DFT results

unsupported 6-cation-layer HfO₂ (100) slab cleaved from the monoclinic P21/c phase, 1 × (O → NH) per face per cell, cell area 27 Å²; r2SCAN on r2SCAN+rVV10 geometries (remark: not checked against measurements); surface energy σ (mean of both faces, relative to the crystal and free NH3 and H2O at 0 K) 2.64 J/m²; energy with respect to the bulk monoclinic (P21/c) phase and isolated NH₃ and H₂O molecules at 0 K 747.7 meV per cation; ΔE_rxn of the bare slab with NH₃, evolving H₂O, per O exchanged for NH (negative if exothermic) 1.150 eV
T-phase (P42/nmc) ZrO₂ (112) film with 8 layers of metal ions and vacuum on both sides, indexed in a 3.6 × 3.6 × 5.2 Å basis, double-sided HCl adsorption, 3 per side per 37 Å² cell; LDA on r2SCAN+rVV10 geometries (remark: not checked against measurements; it may have no barrier to the lower form; only metastable); surface energy σ (mean of both faces, relative to the crystal and free HCl at 0 K) -0.67 J/m²; E_form from bulk monoclinic P21/c and free molecular HCl at 0 K -138.4 meV per cation; binding energy per adsorbed HCl relative to the pristine film (negative for favorable binding) -1.898 eV
T-phase (P42/nmc) Hf₀.₅Zr₀.₅O₂ (101) film with 5 layers of metal ions and vacuum on both sides, bare slab biaxially strained by +1.5%, Hf and Zr on alternating cation planes, indices based on a 3.6 × 3.6 × 5.2 Å unit cell; r2SCAN+rVV10 (remark: not checked against measurements; it may have no barrier to the lower form; only metastable); surface energy σ (mean of both faces, relative to the equally strained crystal) 1.58 J/m²; relative energy (unstrained monoclinic P21/c bulk taken as zero) 561.8 meV per cation; E − E_min (E_min: lowest energy found for this film) 18 meV per cation; vacuum level offset ΔE_vac (positive polar face minus negative polar face) -0.07 eV